First-principles data

When Au4In2Sn3BiSb2 in I-42m is calculated with DFT-r2SCAN, the near-Fermi-level density of states (DOS, window half-width ≈ 0.4 eV) is 0.408 states/eV per atom, the highest Gamma-point phonon wavenumber of the calculated cell is 140.1 cm-1 and the alloy formation enthalpy from the P-4m2 parent compounds Au<sub>2</sub>InSn<sub>2</sub>Sb and Au<sub>2</sub>InBi<sub>2</sub>Sb is -2.713 meV/atom.
We ran r²SCAN+D3(BJ)-ATM on Au8SeF6 in R-3 and found that its near-Fermi-level density of states (DOS, window half-width ≈ 0.4 eV) is 0.287 states/eV per atom.
We ran DFT-HSE06 on PtIr<sub>5</sub> in P4/mmm and found that its near-Fermi-level density of states (DOS, window half-width ≈ 0.4 eV) is 0.786 states/eV per atom.
When PdRhLaCa in C2 is calculated with BEEF-vdW, the near-Fermi-level density of states (DOS, window half-width ≈ 0.4 eV) is 0.417 states/eV per atom.